Relaxed structures from a DFT study of SiH2CH3 adsorbed on Si-terminated NiSi2(111) precovered with 5.2 CH3 per nm²

They can include metastable forms and reference structures, such as a clean host or a free molecule. Learned potentials proposed many of the starting structures, and made any amorphous part.

A slab (C7H23Ni36Si73), relaxed in rev-vdW-DF2 with the first 54 atoms held:
139
Lattice="11.5344 0 0 -5.7672 9.9891 0 0 0 27.5" pbc="T T F"
Si 0 2.22 6
Si 3.845 2.22 6
Si 7.69 2.22 6
Si -1.922 5.55 6
Si 1.922 5.55 6
Si 5.767 5.55 6
Si -3.845 8.879 6
Si 0 8.879 6
Si 3.845 8.879 6
Ni 1.922 1.11 6.785
Ni 5.767 1.11 6.785
Ni 9.612 1.11 6.785
Ni 0 4.44 6.785
Ni 3.845 4.44 6.785
Ni 7.69 4.44 6.785
Ni -1.922 7.769 6.785
Ni 1.922 7.769 6.785
Ni 5.767 7.769 6.785
Si 0 0 7.57
Si 3.845 0 7.57
Si 7.69 0 7.57
Si -1.922 3.33 7.57
Si 1.922 3.33 7.57
Si 5.767 3.33 7.57
Si -3.845 6.659 7.57
Si 0 6.659 7.57
Si 3.845 6.659 7.57
Si 1.922 1.11 9.139
Si 5.767 1.11 9.139
Si 9.612 1.11 9.139
Si 0 4.44 9.139
Si 3.845 4.44 9.139
Si 7.69 4.44 9.139
Si -1.922 7.769 9.139
Si 1.922 7.769 9.139
Si 5.767 7.769 9.139
Ni 0 0 9.924
Ni 3.845 0 9.924
Ni 7.69 0 9.924
Ni -1.922 3.33 9.924
Ni 1.922 3.33 9.924
Ni 5.767 3.33 9.924
Ni -3.845 6.659 9.924
Ni 0 6.659 9.924
Ni 3.845 6.659 9.924
Si 0 2.22 10.709
Si 3.845 2.22 10.709
Si 7.69 2.22 10.709
Si -1.922 5.55 10.709
Si 1.922 5.55 10.709
Si 5.767 5.55 10.709
Si -3.845 8.879 10.709
Si 0 8.879 10.709
Si 3.845 8.879 10.709
Si -1.893 3.31 12.277
Si 1.952 3.316 12.291
Si 5.801 3.313 12.278
Si -3.816 6.639 12.29
Si 0.03 6.643 12.299
Si 3.873 6.644 12.301
Si -5.739 9.971 12.293
Si -1.89 9.975 12.293
Si 1.954 9.975 12.29
Ni 0.028 2.199 13.028
Ni 3.884 2.205 13.027
Ni 7.726 2.204 13.032
Ni -1.896 5.521 13.034
Ni 5.801 5.524 13.035
Ni -3.812 8.864 13.04
Ni 1.951 5.531 13.06
Ni 0.033 8.87 13.052
Ni 3.875 8.871 13.055
Si 1.958 1.1 13.785
Si 5.807 1.1 13.824
Si 9.644 1.098 13.833
Si 0.028 4.414 13.815
Si 3.881 4.419 13.82
Si 7.722 4.417 13.839
Si -1.89 7.74 13.791
Si 5.801 7.742 13.796
Si 1.955 7.754 13.812
Si 7.75 2.185 15.438
Si 0.06 2.181 15.469
Si 3.898 2.191 15.463
Si -1.874 5.515 15.474
Si 1.976 5.516 15.533
Si 5.832 5.519 15.473
Si -3.796 8.848 15.524
Si 3.898 8.85 15.528
Si 0.043 8.856 15.52
Ni 1.985 1.083 16.023
Ni -1.878 7.732 16.032
Ni 5.821 7.734 16.039
Ni 5.824 1.098 16.087
Ni 9.67 1.087 16.099
Ni 0.045 4.394 16.068
Ni 3.911 4.405 16.076
Ni 7.747 4.392 16.113
Ni 1.967 7.744 16.066
Si -1.859 3.296 16.906
Si 1.977 3.287 16.924
Si 5.807 3.303 16.89
Si -3.793 6.628 16.933
Si 0.034 6.622 16.924
Si 3.907 6.627 16.927
Si -5.69 9.956 16.928
Si -1.878 9.957 16.913
Si 1.972 9.959 16.927
C 1.95 3.305 18.826
C 7.725 6.539 18.833
C -0.033 6.553 18.827
C 3.904 6.588 18.826
C -5.602 9.983 18.831
C -1.849 9.954 18.813
H -0.604 5.665 19.134
H -0.312 0.908 19.212
H 3.714 0.975 19.197
H 1.188 2.606 19.2
H 2.935 3.022 19.226
H 1.699 4.31 19.192
H 6.964 5.811 19.152
H 3.068 5.976 19.193
H 4.839 6.136 19.187
H -2.832 6.191 19.198
H -0.52 7.452 19.228
H 3.807 7.601 19.243
H -2.593 9.256 19.221
H -0.857 9.643 19.168
H -4.553 9.97 19.154
Si 7.761 0.132 19.287
H 0.978 6.493 19.255
H -4.037 7.515 19.285
H 5.417 9.115 19.262
H 8.016 2.611 19.478
H 6.319 2.13 19.705
H 3.343 9.723 19.787
C 7.359 1.854 19.933
H 1.039 9.135 19.886
H 7.499 1.879 21.025

A slab (C7H23Ni36Si73), relaxed in rev-vdW-DF2 with the first 54 atoms held:
139
Lattice="11.5344 0 0 -5.7672 9.9891 0 0 0 27.5" pbc="T T F"
Si 0 2.22 6
Si 3.845 2.22 6
Si 7.69 2.22 6
Si -1.922 5.55 6
Si 1.922 5.55 6
Si 5.767 5.55 6
Si -3.845 8.879 6
Si 0 8.879 6
Si 3.845 8.879 6
Ni 1.922 1.11 6.785
Ni 5.767 1.11 6.785
Ni 9.612 1.11 6.785
Ni 0 4.44 6.785
Ni 3.845 4.44 6.785
Ni 7.69 4.44 6.785
Ni -1.922 7.769 6.785
Ni 1.922 7.769 6.785
Ni 5.767 7.769 6.785
Si 0 0 7.57
Si 3.845 0 7.57
Si 7.69 0 7.57
Si -1.922 3.33 7.57
Si 1.922 3.33 7.57
Si 5.767 3.33 7.57
Si -3.845 6.659 7.57
Si 0 6.659 7.57
Si 3.845 6.659 7.57
Si 1.922 1.11 9.139
Si 5.767 1.11 9.139
Si 9.612 1.11 9.139
Si 0 4.44 9.139
Si 3.845 4.44 9.139
Si 7.69 4.44 9.139
Si -1.922 7.769 9.139
Si 1.922 7.769 9.139
Si 5.767 7.769 9.139
Ni 0 0 9.924
Ni 3.845 0 9.924
Ni 7.69 0 9.924
Ni -1.922 3.33 9.924
Ni 1.922 3.33 9.924
Ni 5.767 3.33 9.924
Ni -3.845 6.659 9.924
Ni 0 6.659 9.924
Ni 3.845 6.659 9.924
Si 0 2.22 10.709
Si 3.845 2.22 10.709
Si 7.69 2.22 10.709
Si -1.922 5.55 10.709
Si 1.922 5.55 10.709
Si 5.767 5.55 10.709
Si -3.845 8.879 10.709
Si 0 8.879 10.709
Si 3.845 8.879 10.709
Si -1.89 3.31 12.28
Si 1.953 3.311 12.292
Si 5.804 3.316 12.292
Si -3.814 6.642 12.289
Si 0.029 6.643 12.29
Si 3.873 6.642 12.287
Si -5.744 9.967 12.291
Si -1.891 9.973 12.303
Si 1.951 9.974 12.29
Ni 0.027 2.197 13.032
Ni 7.733 2.204 13.034
Ni -1.89 5.523 13.028
Ni 1.949 5.53 13.037
Ni 5.803 5.535 13.036
Ni -3.818 8.861 13.047
Ni 3.867 8.861 13.043
Ni 3.885 2.208 13.05
Ni 0.034 8.861 13.051
Si 1.952 1.097 13.789
Si 5.816 1.095 13.81
Si 9.646 1.084 13.835
Si 0.034 4.419 13.814
Si 3.882 4.429 13.813
Si 7.721 4.423 13.825
Si -1.892 7.738 13.795
Si 1.953 7.746 13.831
Si 5.795 7.751 13.826
Si 0.056 2.179 15.476
Si 3.922 2.196 15.527
Si 7.76 2.192 15.474
Si -1.868 5.517 15.471
Si 1.968 5.51 15.478
Si 5.837 5.525 15.477
Si 0.048 8.841 15.522
Si 3.878 8.849 15.481
Si -3.802 8.851 15.527
Ni 1.993 1.092 16.027
Ni -1.884 7.731 16.036
Ni 5.847 1.079 16.06
Ni 9.674 1.078 16.101
Ni 0.045 4.393 16.066
Ni 3.908 4.425 16.066
Ni 7.755 4.405 16.079
Ni 1.963 7.722 16.095
Ni 5.802 7.746 16.084
Si -1.867 3.305 16.92
Si 1.978 3.303 16.912
Si 5.829 3.304 16.931
Si -3.796 6.625 16.942
Si 0.027 6.61 16.93
Si 3.897 6.626 16.91
Si -5.692 9.972 16.936
Si -1.865 9.955 16.914
Si 1.978 9.958 16.931
C 0.198 0.047 18.833
C 5.786 3.337 18.834
C 1.991 3.401 18.811
C -0.043 6.537 18.83
C 7.647 6.59 18.84
C -1.845 9.94 18.818
H 2.081 4.454 19.113
H -0.706 5.712 19.132
H 6.734 6.057 19.143
H 3.507 0.885 19.221
H -0.101 1.044 19.189
H 5.211 2.485 19.227
H 2.847 2.853 19.23
H 1.059 2.99 19.224
H 6.814 3.28 19.219
H 5.32 4.27 19.185
H 0.96 6.355 19.242
H -0.423 7.48 19.244
H -2.436 9.099 19.206
H -4.536 9.847 19.153
H -0.813 9.829 19.177
H -3.015 6.066 19.258
H -3.935 7.607 19.256
H 5.305 9.283 19.286
Si 2.27 9.684 19.263
H 3.282 8.588 19.408
H 9.172 1.911 19.583
H 1.016 9.163 19.894
C 8.585 1.23 20.217
H 7.713 1.778 20.599
H 9.206 0.933 21.076

A slab (C7H23Ni36Si73), relaxed in rev-vdW-DF2 with the first 54 atoms held:
139
Lattice="11.5344 0 0 -5.7672 9.9891 0 0 0 27.5" pbc="T T F"
Si 0 2.22 6
Si 3.845 2.22 6
Si 7.69 2.22 6
Si -1.922 5.55 6
Si 1.922 5.55 6
Si 5.767 5.55 6
Si -3.845 8.879 6
Si 0 8.879 6
Si 3.845 8.879 6
Ni 1.922 1.11 6.785
Ni 5.767 1.11 6.785
Ni 9.612 1.11 6.785
Ni 0 4.44 6.785
Ni 3.845 4.44 6.785
Ni 7.69 4.44 6.785
Ni -1.922 7.769 6.785
Ni 1.922 7.769 6.785
Ni 5.767 7.769 6.785
Si 0 0 7.57
Si 3.845 0 7.57
Si 7.69 0 7.57
Si -1.922 3.33 7.57
Si 1.922 3.33 7.57
Si 5.767 3.33 7.57
Si -3.845 6.659 7.57
Si 0 6.659 7.57
Si 3.845 6.659 7.57
Si 1.922 1.11 9.139
Si 5.767 1.11 9.139
Si 9.612 1.11 9.139
Si 0 4.44 9.139
Si 3.845 4.44 9.139
Si 7.69 4.44 9.139
Si -1.922 7.769 9.139
Si 1.922 7.769 9.139
Si 5.767 7.769 9.139
Ni 0 0 9.924
Ni 3.845 0 9.924
Ni 7.69 0 9.924
Ni -1.922 3.33 9.924
Ni 1.922 3.33 9.924
Ni 5.767 3.33 9.924
Ni -3.845 6.659 9.924
Ni 0 6.659 9.924
Ni 3.845 6.659 9.924
Si 0 2.22 10.709
Si 3.845 2.22 10.709
Si 7.69 2.22 10.709
Si -1.922 5.55 10.709
Si 1.922 5.55 10.709
Si 5.767 5.55 10.709
Si -3.845 8.879 10.709
Si 0 8.879 10.709
Si 3.845 8.879 10.709
Si -1.892 3.317 12.291
Si 1.954 3.315 12.289
Si 5.799 3.312 12.281
Si -3.816 6.64 12.29
Si 0.029 6.644 12.286
Si 3.878 6.639 12.292
Si -5.737 9.97 12.303
Si -1.896 9.972 12.291
Si 1.951 9.972 12.292
Ni 0.033 2.207 13.046
Ni 3.882 2.204 13.028
Ni 7.72 2.207 13.032
Ni -1.893 5.534 13.043
Ni 1.957 5.532 13.034
Ni 5.802 5.522 13.034
Ni 0.026 8.865 13.037
Ni -3.814 8.855 13.051
Ni 3.875 8.855 13.052
Si 1.965 1.095 13.797
Si 5.801 1.09 13.815
Si 9.639 1.095 13.789
Si 0.035 4.425 13.821
Si 3.875 4.421 13.823
Si 7.728 4.423 13.834
Si 1.949 7.748 13.814
Si 5.801 7.736 13.814
Si -1.89 7.75 13.83
Si 0.059 2.197 15.528
Si 3.895 2.187 15.471
Si 7.746 2.191 15.475
Si -1.873 5.52 15.481
Si 1.987 5.517 15.474
Si 5.825 5.504 15.475
Si -3.793 8.842 15.526
Si 3.9 8.841 15.53
Si 0.044 8.858 15.478
Ni 1.979 1.077 16.038
Ni 9.667 1.079 16.027
Ni 5.823 1.092 16.067
Ni 0.061 4.423 16.077
Ni 3.906 4.399 16.077
Ni 7.744 4.4 16.099
Ni -1.868 7.738 16.093
Ni 1.962 7.74 16.067
Ni 5.82 7.717 16.066
Si -1.861 3.29 16.926
Si 1.984 3.293 16.942
Si 5.814 3.292 16.918
Si -3.799 6.621 16.94
Si 0.057 6.631 16.91
Si 3.884 6.618 16.927
Si -5.714 9.958 16.924
Si -1.863 9.975 16.927
Si 1.977 9.969 16.916
C 3.985 0.017 18.824
C -1.792 3.302 18.824
C 1.993 3.287 18.848
C 3.751 6.598 18.821
C -5.75 9.967 18.831
C 1.97 9.977 18.82
H 2.776 6.178 19.106
H 1.031 0.106 19.233
H 10.918 0.795 19.201
H 7.411 0.973 19.185
H 4.133 1.05 19.172
H 1.353 2.484 19.24
H -0.872 2.814 19.174
H 3.021 3.129 19.209
H 1.625 4.25 19.23
H -1.773 4.341 19.18
H 4.547 5.97 19.244
H 3.821 7.612 19.239
H 5.388 9.015 19.207
H 1.276 9.211 19.195
H -0.935 9.392 19.164
H 2.974 9.763 19.215
H 8.872 2.786 19.253
Si -3.566 6.575 19.3
H -2.699 9.597 19.27
H 6.802 4.356 19.513
H -2.095 6.461 19.571
H -3.997 7.884 19.882
C 7.051 5.184 20.195
H 6.12 5.555 20.645
H 7.683 4.785 21.003

A slab (C7H23Ni36Si73), relaxed in rev-vdW-DF2 with the first 54 atoms held:
139
Lattice="11.5344 0 0 -5.7672 9.9891 0 0 0 27.5" pbc="T T F"
Si 0 2.22 6
Si 3.845 2.22 6
Si 7.69 2.22 6
Si -1.922 5.55 6
Si 1.922 5.55 6
Si 5.767 5.55 6
Si -3.845 8.879 6
Si 0 8.879 6
Si 3.845 8.879 6
Ni 1.922 1.11 6.785
Ni 5.767 1.11 6.785
Ni 9.612 1.11 6.785
Ni 0 4.44 6.785
Ni 3.845 4.44 6.785
Ni 7.69 4.44 6.785
Ni -1.922 7.769 6.785
Ni 1.922 7.769 6.785
Ni 5.767 7.769 6.785
Si 0 0 7.57
Si 3.845 0 7.57
Si 7.69 0 7.57
Si -1.922 3.33 7.57
Si 1.922 3.33 7.57
Si 5.767 3.33 7.57
Si -3.845 6.659 7.57
Si 0 6.659 7.57
Si 3.845 6.659 7.57
Si 1.922 1.11 9.139
Si 5.767 1.11 9.139
Si 9.612 1.11 9.139
Si 0 4.44 9.139
Si 3.845 4.44 9.139
Si 7.69 4.44 9.139
Si -1.922 7.769 9.139
Si 1.922 7.769 9.139
Si 5.767 7.769 9.139
Ni 0 0 9.924
Ni 3.845 0 9.924
Ni 7.69 0 9.924
Ni -1.922 3.33 9.924
Ni 1.922 3.33 9.924
Ni 5.767 3.33 9.924
Ni -3.845 6.659 9.924
Ni 0 6.659 9.924
Ni 3.845 6.659 9.924
Si 0 2.22 10.709
Si 3.845 2.22 10.709
Si 7.69 2.22 10.709
Si -1.922 5.55 10.709
Si 1.922 5.55 10.709
Si 5.767 5.55 10.709
Si -3.845 8.879 10.709
Si 0 8.879 10.709
Si 3.845 8.879 10.709
Si -1.891 3.313 12.301
Si 1.952 3.309 12.29
Si 5.793 3.311 12.3
Si -3.815 6.645 12.293
Si 0.034 6.641 12.294
Si 3.874 6.645 12.293
Si -5.737 9.976 12.277
Si -1.895 9.971 12.277
Si 1.952 9.976 12.288
Ni 0.036 2.197 13.041
Ni 3.869 2.19 13.041
Ni 1.958 5.53 13.047
Ni -3.815 8.866 13.028
Ni 0.031 8.861 13.023
Ni 3.879 8.866 13.023
Ni 7.718 2.199 13.056
Ni -1.885 5.54 13.052
Ni 5.793 5.538 13.051
Si 1.953 1.086 13.848
Si 5.797 1.083 13.822
Si 9.647 1.088 13.824
Si 0.037 4.413 13.809
Si 3.876 4.408 13.81
Si 7.723 4.424 13.786
Si -1.891 7.763 13.813
Si 1.958 7.76 13.796
Si 5.8 7.76 13.817
Si -3.797 8.844 15.437
Si 0.065 2.187 15.478
Si 3.889 2.175 15.479
Si 7.744 2.184 15.529
Si -1.856 5.525 15.53
Si 1.982 5.52 15.526
Si 5.81 5.52 15.529
Si 0.06 8.846 15.464
Si 3.885 8.852 15.46
Ni 7.746 4.418 16.026
Ni 1.978 7.741 16.037
Ni 1.974 1.055 16.129
Ni 5.813 1.067 16.079
Ni 9.677 1.077 16.081
Ni 0.064 4.406 16.06
Ni 3.895 4.392 16.062
Ni 5.809 7.75 16.073
Ni -1.87 7.755 16.065
Si -1.869 3.304 16.923
Si 1.977 3.291 16.938
Si 5.83 3.295 16.919
Si -3.792 6.64 16.911
Si 0.062 6.643 16.931
Si 3.888 6.631 16.931
Si -5.737 9.938 16.891
Si -1.858 9.942 16.911
Si 1.976 9.944 16.945
C -1.898 3.324 18.828
C 5.934 3.286 18.818
C 3.893 6.635 18.832
C -3.784 6.723 18.812
C -0.01 6.717 18.832
C 1.969 9.959 18.848
H 6.976 3.167 19.14
H -0.416 7.692 19.138
H -4.006 7.758 19.115
H 7.455 0.963 19.223
H 5.334 2.457 19.219
H 9.076 2.459 19.209
H -0.873 3.264 19.216
H -2.361 4.245 19.208
H 5.544 4.226 19.232
H -0.657 5.922 19.228
H 3.088 6 19.23
H 6.998 6.053 19.25
H 4.852 6.257 19.212
H -2.796 6.451 19.207
H 3.76 7.661 19.202
H 1.237 9.231 19.228
H 2.968 9.704 19.234
Si 1.967 3.119 19.307
H 0.991 6.589 19.266
H 0.346 1.22 19.608
H 2.031 0.662 19.678
H 3.35 3.344 19.824
H 1.13 4.225 19.876
C 1.35 1.471 19.981
H 1.316 1.515 21.081
